DFT results

When Sc (α, hcp, P63/mmc) is measured, the bulk modulus is 56.7 GPa (300 K). DFT (PBEsol) gives Sc [Fm-3m] a bulk elastic modulus of 54 GPa.